rock salt LaO, -1.5% biaxial strain in the (001) plane; HISS+SOC; theoretical band gap: 0.00 eV; vs observed: unstrained LaO (NaCl type, Fm-3m): band gap = 0 eV (metallic, no gap)
Al₃CuLa (space group I4mm, #107); BLYP; density of states within about 0.2 eV of the Fermi level: 0.312 states/eV per atom